Computed values

the gas-phase dissociative ionization e⁻ + Cu(nacnac)(C2H4) → Cu(nacnac)⁺ + C2H4 + 2 e⁻, nacnac: N,N'-dimethyl-2,4-pentanediiminato; B2GP-PLYP-D3(BJ)//ωB97X-D3(BJ) (remark: not checked against measurements; spin-contaminated); thermochemical threshold energy at 0 K: 8.35 eV
gaseous GeMe2(OH)2, name: dihydroxydimethylgermane; binary-encounter-Bethe (BEB) theory on Hartree-Fock orbitals with an ωB97M-V threshold (remark: this method missed its lab check); peak total electron-impact ionization cross section: 12.0 Å²
interstitial O in amorphous In-Ga-Zn oxide (In:Ga:Zn = 2:3:1), at a site where it rests at charge 0 as a peroxide ion, with O bonded to Ga at 2.09 Å, In at 2.26 Å, In at 2.42 Å, and O bonded to In at 2.18 Å, In at 2.28 Å; HSE06 (remark: a learned potential made the glass; not checked against measurements, and a related check on crystals missed; the RPA puts such levels lower in energy; one site in one model; includes a lasting rearrangement of the glass); transition level below conduction band (0/-2): 1.22 eV
gaseous TeH(SiMe3), name: hydrido(trimethylsilyl)tellurium; G0W0@ωB97X-D3(BJ)//ωB97X-D3(BJ) (remark: not checked against measurements); binding energy of occupied level 2 (counted from the highest, with levels of like energy grouped): 9.7 eV; binding energy of occupied level 3 (counted from the highest, with levels of like energy grouped): 11.2 eV; binding energy of occupied level 4 (counted from the highest, with levels of like energy grouped): 12.1 eV; binding energy of occupied level 5 (counted from the highest, with levels of like energy grouped): 13.9 eV; binding energy of occupied level 6 (counted from the highest, with levels of like energy grouped): 14.1 eV; binding energy of occupied level 7 (counted from the highest, with levels of like energy grouped): 14.6 eV
bare Rh(111), band of the C-H stretch of CH bonded to two C and Rh (the higher in wavenumber of 2 such; 4 modes per cell) at the reacting site after the step RuCp2 → Ru(C5H5)* + C5H5*, 1.0 nm² cell; rev-vdW-DF2 (remark: such values missed their lab check in r2SCAN+rVV10; the product may have lower forms); harmonic wavenumber (intensity-weighted mean): 3085 cm-1
bare m-HfO$_{2}$($\bar{1}$11) surface, Si atom (bonded to 4 H, and to O of the surface) of intact adsorbed SiH4, 0.76 nm⁻² coverage; PBEsol ΔSCF on r²SCAN+rVV10 geometries (remark: its lab check passed, but had no case like this; at best metastable, as a reacted form is lower); core-level Si 2p3/2 binding energy (from the vacuum level of the adsorbate-free surface, calibrated to one measured line): 105.68 eV
oxygen vacancy with an added fluorine atom near the interface of Al$_{2}$O$_{3}$ deposited on GaN(0001), amorphous Al$_{2}$O$_{3}$ on GaN(0001) (Ga face), interface no. 1, 2.7 Å from the interface into the Al$_{2}$O$_{3}$; HSE06 (remark: one site in one model; includes a wider rearrangement of the stack; a lower structure may be missing; not checked against measurements); binding energy (positive if bound) relative to a free F atom (Fermi level at the VBM of GaN): 2.35 eV; binding energy (positive if bound) relative to a free F atom (Fermi level at mid-gap of GaN): 3.95 eV; binding energy (positive if bound) relative to a free F atom (Fermi level at the CBM of GaN): 5.56 eV
reaction CoO(iPr-amd)* → Co(iPr-amd)* + O* on Co(0001), iPr-amd: N,N'-diisopropylacetamidinate; harmonic transition-state theory on RPBE//rev-vdW-DF2 (remark: the barrier may be far too high, as the path may not begin at the reactant's lowest pose); log10 of the forward rate constant in s⁻¹ (200 °C): 10.2; log10 of the forward rate constant in s⁻¹ (300 °C): 10.9; log10 of the forward rate constant in s⁻¹ (400 °C): 11.3; log10 of the backward rate constant in s⁻¹ (300 °C, per site at unit coverages): 11.9
zinc-blende gallium(III) arsenide (F$\bar{4}$3m), Mn-on-Ga substitution (Mn$_{Ga}$), charge -1, spin 5/2, about Td symmetry, nucleus: Ga with 4 As at 2.44 to 2.46 Å, 8.03 Å from the atom with the most spin, mean of 12 alike; HSE06 (remark: the isotropic part lacks core polarization); isotropic ⁶⁹Ga hyperfine coupling a: 1.56 MHz; axial ⁶⁹Ga hyperfine coupling b (A∥ = a + 2b): 0.07 MHz
a free-standing (100) film of 8 cation layers cut from tetragonal (P42/nmc) Hf0.5Zr0.5O2, indexed on a 3.6 × 3.6 × 5.2 Å cell, Hf and Zr in alternate planes, with 1 H2O taken up on each face per 37 Å² cell; LDA on r²SCAN+rVV10 geometries (remark: not checked against measurements; it may have no barrier to the lower form; sensitive to the arrangement of H; only metastable); magnitude of the difference between its faces' vacuum levels: 0.00 eV
clean anatase TiO$_{2}$(101), F atom (bonded to Xe) of intact adsorbed XeF2, 0.86 nm⁻² coverage; r²SCAN on r²SCAN+rVV10 geometries (remark: at best metastable, as a reacted form is lower; less sure, as electrons probably drifted into a level that the hole pulls down); Bader charge of F (with the core hole, counting its charge): 0.05 e; adsorbate's gain of Bader electrons with the core hole (which overstates the charge transfer): 0.33
clean ($\bar{1}$11) surface of monoclinic ZrO$_{2}$, ordered monolayer of the thiol C11H22S (R-SH → RS* + H*, R = undec-10-enyl, H* on a surface anion); optB88-vdW on rev-vdW-DF2 geometries (remark: this kind of calculation missed its lab check; at one density or more, protons moved, so the layer isn't quite the equation's product); packing density with the lowest energy per molecule (out of 2.25 and 4.51): 2.25 molecules/nm²
α-Al2O3 (R-3c), Bi on Al's site, charge +1, spin 1/2, about C3 symmetry, nucleus: O with 3 Al at 1.87 to 2.01 Å and 1 Bi at 2.22 Å, 2.22 Å from the atom with the most spin, mean of 3 alike; DD-PBE0 on HSE06 geometries; isotropic ¹⁷O hyperfine coupling a: -20.9 MHz; axial ¹⁷O hyperfine coupling b (A∥ = a + 2b): -10.4 MHz; quadrupole coupling eQVzz/h of ¹⁷O: 2.41 MHz; net spin on the atom (in its Voronoi cell): 0.056 electrons
bare β-Si3N4(0001), reaction SiH3* → SiH2* + H* (further dissociation; following SiH3(NiPr2) → SiH3* + NiPr2*; the grafted Si is bonded to one N of the surface), periodic cell with a 1.50 nm² cross section; transition-state theory on RPBE//r²SCAN+rVV10 (remark: not checked against measurements); log10 of the rate constant of crossing the barrier in s⁻¹ (100 °C): 5.9; log10 of the rate constant of crossing the barrier in s⁻¹ (200 °C): 7.2; log10 of the rate constant of crossing the barrier in s⁻¹ (300 °C): 8.1; log10 of the rate constant of crossing the barrier in s⁻¹ (400 °C): 8.6
Ga$_{2}$O$_{3}$ with an amorphous structure, O atom (bonded to 3 Ga; 3.19 Å from the defect) at interstitial H (charge +1; as a hydroxyl; nearest metals Ga at 2.5 Å, Ga at 2.5 Å, Ga at 2.6 Å, Ga at 2.8 Å and Ga at 2.8 Å); HSE06 on r²SCAN geometries (remark: such values missed their lab check; a learned potential made the glass); quadrupole coupling C_Q of ¹⁷O: 4.30 MHz
amorphous In-Ga-O with In:Ga = 1:1, O atom (bonded to 3 In and 1 Ga; to 2 In and 1 Ga without the defect; 3.58 Å from the defect) at an O vacancy with one H 3.4 Å away (charge -1; as H on metal; the missing O was bonded to 3 In and 1 Ga; the metals nearest to the vacant site are In at 1.5 Å, In at 2.0 Å, Ga at 2.2 Å, In at 3.3 Å and Ga at 3.6 Å); HSE06 on r²SCAN geometries (remark: such values missed their lab check; a learned potential made the glass; metals trap two of the electrons, and in HSE06 such forms are almost never as stable as charge +1); quadrupole coupling C_Q of ¹⁷O: 2.66 MHz
Si vacancy near the Si$_{4}$O$_{5}$N$_{2}$/Si(001) interface, site with 4 bonded Si neighbours, 3.3 Å into Si from interface 2; HSE06 (remark: one site in one model; a metastable level; includes a wider rearrangement of the stack; the carrier is trapped on other atoms nearby; its rebonding leaves an atom further out short of a bond; not converged with the cell's size; a broken-symmetry spin state; this method missed its lab check); vertical level above valence band of Si (charge 0 to -1): 1.28 eV; relaxation energy after the vertical transition (charge 0 to -1): 0.14 eV; vertical level above valence band of Si (charge -1 to 0): 0.94 eV; relaxation energy after the vertical transition (charge -1 to 0): 0.20 eV; mass-weighted displacement ΔQ between the charge states (0/-1): 2.4 amu^½ Å
the gas-phase abstraction WF6 + GeH3 → WF5 + GeH3F; ωB97X-D3(BJ); reaction entropy at 298 K and 1 bar: 44.4 J/(mol K); zero-point contribution to the reaction enthalpy: 3.5 kJ/mol
H–Si(100)(2×1) with one Si–H bond per dimer atom, adsorbed product of the step Si-H* + Mn(EtCp)2 → Si-Mn(EtCp)* + EtCpH, 0.85 nm⁻² coverage; r²SCAN on r²SCAN+rVV10 geometries (remark: the product may have lower forms); shift of the vacuum level by the adsorbate (relative to the adsorbate-free surface): -0.53 eV
the gas-phase addition Nb((CH3)3CN)(N(CH3)2)3 + CH3OH → Nb((CH3)3CNH)(N(CH3)2)3(CH3O); transition-state theory with Eckart tunneling on ωB97M-V//ωB97X-D3(BJ) (remark: not checked against measurements; may be far slower at low pressure); log10 of the reaction probability per collision (100 °C, high-pressure limit): -8.0; log10 of the reaction probability per collision (200 °C, high-pressure limit): -7.5; log10 of the reaction probability per collision (300 °C, high-pressure limit): -7.2; log10 of the reaction probability per collision (400 °C, high-pressure limit): -6.9
gas-phase proton-transfer reaction Ta(CH$_{3}$O)$_{2}$I$_{3}$ + CH$_{3}$OH → Ta(CH$_{3}$O)$_{3}$I$_{2}$ + HI; ωB97M-V//ωB97X-D3(BJ); Eckart tunneling factor at the highest transition state (100 °C): 1; Eckart tunneling factor at the highest transition state (200 °C): 1; Eckart tunneling factor at the highest transition state (300 °C): 1; Eckart tunneling factor at the highest transition state (400 °C): 1
amorphous 1:2:1 indium-gallium-zinc oxide, O atom (bonded to 2 Ga and 1 Zn; 2.48 Å from the defect) at interstitial H (charge -1; as a hydroxyl; nearest metals Ga at 2.3 Å, Ga at 2.4 Å, In at 2.5 Å, Ga at 2.6 Å and In at 2.9 Å); LAK on r²SCAN geometries (remark: such values missed their lab check; a learned potential made the glass; metals trap two of the electrons, and in HSE06 such forms are almost never as stable as charge +1; includes a lasting rearrangement of the glass); quadrupole coupling C_Q of ¹⁷O: 5.49 MHz
tetragonal PbTiO3 (P4mm), Ce on Ti's site; r²SCAN with HSE06 band edges (remark: a further charge may be stable; not checked against measurements); lowest stable charge: -1 e
hexagonal boron nitride, complex of a Be-on-B substitution and a Be-on-B substitution (Be$_{B}$–Be$_{B}$), at the measured lattice, charge -1, spin 1/2, about C2 symmetry, nucleus: N with 1 B at 1.41 Å and 2 Be at 1.58 Å, with the most spin; PBEsol on HSE06 geometries; isotropic ¹⁴N hyperfine coupling a: 9.81 MHz; axial ¹⁴N hyperfine coupling b (A∥ = a + 2b): 27.1 MHz; quadrupole coupling eQVzz/h of ¹⁴N: 4.84 MHz; net spin on the atom (in its Voronoi cell): 0.543 electrons
monoclinic IGZO (InGaZnO$_{4}$) (P2/m), Rh-on-Ga substitution (Rh$_{Ga}$), Ga and Zn ordered in rows, charge 0, spin 1, about Cs symmetry, nucleus: O with 2 Zn at 1.96 to 1.97 Å, 1 Rh at 2.02 Å and 1 Ga at 2.08 Å, 2.02 Å from the atom with the most spin; HSE06; net p spin on the atom (in its PAW sphere): 0.146 electrons
tetragonal copper dialuminide (CuAl$_{2}$) (I4/mcm), Ca-on-Al substitution (Ca$_{Al}$); RPBE on r²SCAN geometries (remark: not checked against measurements); solution energy (against bulk Ca and bulk Al): 0.21 eV
Ta substituting for one Si atom 0.3 Å below the Si-terminated (021) surface of TiSi$_{2}$ in the C49 structure, axis setting a < c < b; BEEF-vdW on rescaled rev-vdW-DF2 geometries (remark: the same calculation in rev-vdW-DF2 missed its lab check on pure metals; the real surface would probably be partly covered by its own adatoms); substitution energy (Ta taken from solid Ta, Si returned to solid Si): 1.93 eV; segregation energy (from the like site 5.1 Å deep, negative if this site is favored): -0.29 eV
amorphous 2:1:2 indium-gallium-zinc oxide, O atom (bonded to 2 In, 1 Ga and 1 Zn; 3.61 Å from the defect) at interstitial H (charge -1; as a hydroxyl; nearest metals Zn at 2.3 Å, Zn at 2.4 Å, In at 2.4 Å, Zn at 2.5 Å and Ga at 3.3 Å); HSE06 on r²SCAN geometries (remark: such values missed their lab check; a learned potential made the glass; it may ionize in a larger cell; metals trap two of the electrons, and in HSE06 such forms are almost never as stable as charge +1); quadrupole coupling C_Q of ¹⁷O: 3.37 MHz
splitting of chemisorbed AlHF$_{2}$ into adsorbed AlHF and a fluorine adatom on Al-terminated NiAl(100); harmonic transition-state theory on RPBE//rev-vdW-DF2; log10 of the forward rate constant in s⁻¹ (200 °C): 8.8; log10 of the forward rate constant in s⁻¹ (300 °C): 9.6; log10 of the forward rate constant in s⁻¹ (400 °C): 10.1; log10 of the backward rate constant in s⁻¹ (300 °C, per site at unit coverages): 5.8; log10 of the reaction probability per collision from the gas (300 °C): 0.0
amorphous 3:2:1 indium-gallium-zinc oxide, O atom (bonded to 2 In, 1 Ga and 1 Zn; 3.28 Å from the defect) at an O vacancy holding two H (charge 0; as two H on metals; the missing O was bonded to 2 In and 1 Ga; nearest metals Ga at 2.0 Å, In at 2.0 Å, In at 2.2 Å, Ga at 3.2 Å and Ga at 3.4 Å); r²SCAN (remark: such values missed their lab check; a learned potential made the glass); quadrupole coupling C_Q of ¹⁷O: -2.62 MHz; field-gradient asymmetry η: 0.77
reaction Ru(tmm)(CO)3* → Ru(tmm)(CO)2* + CO* on Al-terminated RuAl(100) precovered with 16.1 H per nm², 1.61 nm² cell, tmm: trimethylenemethane; harmonic transition-state theory on RPBE//rev-vdW-DF2 (remark: may be too fast, as any rise to the separated fragments isn't counted); log10 of the forward rate constant in s⁻¹ (200 °C): 7.8; log10 of the forward rate constant in s⁻¹ (300 °C): 8.5; log10 of the forward rate constant in s⁻¹ (400 °C): 9.1; log10 of the reaction probability per collision from the gas (300 °C, if the layer doesn't block it): -8.1
Os (P63/mmc), free-standing 0.65 nm thick (0001) film, 3 atomic layers, with 7.7 H atoms/nm² adsorbed in an ordered layer on the top face, 300 K, current along [1-100]; PBEsol on rescaled r²SCAN geometries (remark: not checked against measurements); ballistic conductance per width: 11.2 G₀/nm; ballistic conductance per cross-sectional area: 1.34 ×10¹⁵ S/m²; ratio to the bulk's ballistic conductance per area: 1.18; ratio to the bulk's conductivity (at the same constant relaxation time): 0.929; ratio to the clean film's ballistic conductance (along the same crystal direction): 0.909